r2SCAN+rVV10 run on Zn₂RaP₂ in P3̄m1 (remark: doubtful: it includes the strain energy of another functional's geometry) finished: E_form = -0.70 eV per atom